DFT results

1. amorphous 2:1:1 indium-gallium-zinc oxide, In atom (bonded to 5 O; 2.69 Å from the defect) at interstitial H (charge -1; as a hydroxyl; nearest metals Zn at 2.6 Å, In at 2.7 Å, In at 3.0 Å, In at 3.1 Å and In at 3.1 Å): HSE06 on r2SCAN geometries (remark: such values missed their lab check, which had only other elements; a learned potential made the glass; metals trap two of the electrons, and in HSE06 such forms are almost never as stable as charge +1; includes a lasting rearrangement of the glass; the sign means little, as η is near 1) ¹¹⁵In nuclear quadrupole coupling constant (C_Q) -219 MHz
2. lone zinc adatom on suspended monolayer 1H-MoTe2 with a molybdenum monovacancy, at its landing site: r2SCAN+rVV10 (remark: this method missed its lab check) out-of-plane distance from the centre plane of the sheet 3.51 Å
3. ZB gallium arsenide, Cr on the Ga site (Cr_Ga), charge 0, spin 3/2, about C3v symmetry, nucleus: As with 4 Ga at 2.45 Å, 6.25 Å from the atom with the most spin, mean of 3 alike: PBEsol on HSE06 geometries (remark: the isotropic part lacks core polarization; in a test radical the isotropic part was over 25% off the all-electron value) ⁷⁵As isotropic hfcc 13.3 MHz, axial hyperfine interaction parameter b for ⁷⁵As (where A∥ = a + 2b) 0.06 MHz
4. ZnSe (space group F-43m), Fe on Zn's site at the Se core of the 30° Shockley partial, Burgers vector 1/6⟨112⟩, line along ⟨110⟩, glide plane (111), lowest core structure found, one defect per 16.0 Å of line: HSE06 on r2SCAN geometries (remark: the same calculation in r2SCAN missed its lab check in Si) binding energy to the dislocation in charge state 0 (positive = attractive) 0.14 eV, binding energy to the dislocation in charge state +1 (positive = attractive) 0.85 eV
5. zinc blende ZnS, Cu on the Zn site (Cu_Zn), charge -1, atom: Zn with 4 S at 2.30 to 2.35 Å, 3.8 Å from the defect: PBEsol ΔSCF on r2SCAN geometries (remark: such values missed their lab check, which had only other elements) Zn 2p core-level shift relative to the perfect crystal -0.45 eV
6. (0001) surface of β-Si3N4 with OH and NH coverages of 6.0 and 6.0 nm⁻², Zr atom (in C11H24N3Zr; bonded to 3 N and 5 C, and to O of the surface) of reacted ZrCp(NMe2)3 (turned into C11H24N3Zr (with H from the slab, on O)), 0.67 nm⁻² coverage: HSE06 ΔSCF on r2SCAN+rVV10 geometries (remark: its lab check passed, but had no case like this; the surface is metastable, as it has a lower form; its calibration, in a metal, may not carry over; other products may be lower; less sure for a transition metal in a compound) Zr 3d5/2 binding energy (referenced to the vacuum level of the adsorbate-free surface, calibrated to one measured line) 186.02 eV
7. amorphous In-Ga oxide (In:Ga = 2:1), O atom (bonded to 1 In and 2 Ga; 1.79 Å from the defect) at interstitial H (charge +1; as a hydroxyl; nearest metals In at 2.4 Å, In at 2.4 Å, In at 2.7 Å, Ga at 2.7 Å and Ga at 2.9 Å): r2SCAN meta-GGA (remark: not checked against measurements; a learned potential made the glass; without the cell's charged background, about 0.2 eV higher per unit of positive charge; with the core hole its sign may differ) initial-state ΔBE(O 1s) vs. the O mean in the defect-free film -0.19 eV, initial-state O 1s core-level shift (CLS) from the same atom's binding energy in the pristine structure 0.18 eV
8. a shorted capacitor of monoclinic (P21/c) Hf0.5Zr0.5O2 (001) between RuAl(110) electrodes, 8 cation planes thick, ordered alloy, clamped to the polar phase's lattice, twofold axis a along the polar phase's long axis, CsCl-type RuAl strained to fit the film, abrupt single-domain model: RPBE on r2SCAN+rVV10 geometries (remark: not checked against measurements) excess energy over the otherwise identical capacitor with a polar film -85 meV per formula unit, areal interface-plus-field energy relative to the polar capacitor -0.11 J m-2
9. gas-phase silyl group transfer between IrCl(CO)3 and Si2Cl6 producing Ir(SiCl3)(CO)3 and SiCl4: ωB97X-D3(BJ) Ir–Cl bond distance (reacting bond, first reactant) 2.33 Å, MBO of the reacting Ir–Cl bond in reactant 1 0.75, Hirshfeld charge of Ir in the first reactant 0.00 e, length of the reacting Si–Si bond in the second reactant 2.31 Å, Mayer bond order for the Si-Si bond of the second reactant that undergoes reaction 0.90, Hirshfeld stockholder charge on the Si atom where the second reactant reacts 0.24 e
10. amorphous In-Zn oxide (In:Zn = 1:3), interstitial H (charge 0; as H on metal; nearest metals Zn at 1.8 Å, Zn at 1.8 Å, Zn at 2.4 Å, Zn at 3.0 Å and Zn at 3.1 Å): HSE06 hybrid DFT (remark: not checked against measurements; a learned potential made the glass; the structure isn't a minimum in HSE06) energy gained per defect on disproportionation into the two neighbouring charge states, positive if this form is never stable, hydride only at -1 2.37 eV
11. the gas-phase reaction CH2CCHNH2 → CHCCHNH2 + H: a collision-limit estimate on PBE0-D3(BJ) with Lindemann falloff (remark: not checked against measurements) log10 of the upper-bound first-order rate constant (s⁻¹) at 300 °C under 100 Pa of N2 -14.5
12. gas-phase oxidative addition TaHCp2 + N2H4 → TaH(NH2)2Cp2: PW6B95-D3(BJ)//ωB97X-D3(BJ) (remark: the same calculation in ωB97M-V missed its lab check on activation energies; strong spin-orbit coupling is left out) enthalpy of the transition state at 298 K relative to the separated reactants for step 2 of 2 on the triplet pathway 146.2 kJ mol⁻¹
13. van der Waals bilayer of MoSSe in AbA BcB registry with the S sides of its two S-Mo-Se layers facing each other, under a normal load of 1 GPa, stacking sequence read from the bottom, uppercase = anion: optB86b-vdW (remark: not checked against measurements) calculated Eg 0.8 eV
14. Ga2O3 in the amorphous phase, O atom (neighbours Ga at 1.82 Å (which has 4 O), Ga at 1.94 Å (5 O), Ga at 1.98 Å (6 O); 2.28 Å from the defect) at an O vacancy (charge +2; the missing O was bonded to 3 Ga; nearest metals Ga at 2.1 Å, Ga at 2.1 Å, Ga at 2.2 Å, Ga at 3.1 Å and Ga at 3.1 Å), 1 eV smearing, energy calibration from the experimental ZnO peak position: r2SCAN with half a core hole (remark: not checked against measurements; a learned potential made the glass) O K-edge absorption cross section at the 1st of 3 peaks 1.10 Mb, absolute height of the 2nd of 3 peaks in the oxygen K-edge absorption spectrum 1.07 Mb, σ_peak (O K-edge XAS, peak 3 of 3) 0.93 Mb
15. monoclinic ZrO2 (space group P21/c), Be on Zr's site, net spin 0 μB at charge 0 and 1 μB at charge -1, in a metastable form at charge 0: DD-r2SCAN (remark: it has rearranged away from the named sites; the same atoms are lower as another defect; a lower electronic state was found; one charge is never the lowest (negative U); from an extrapolated curve; such values missed their lab check) E_rel (q = -1, from the q = 0 geometry) 4.41 eV, dimensionless Huang–Rhys coupling constant S for the defect relaxing in charge state -1 from its charge 0 geometry 120
16. ruthenium monosilicide (space group Pm-3m, cubic), vacancy-assisted Be migration, substituting for Si, as a complex with a vacant Si site: RPBE on r2SCAN geometries (remark: the same calculation in r2SCAN missed its lab check; may not be converged with the cell's size) extrinsic diffusion activation energy (fixed vacancy concentration) 2.09 eV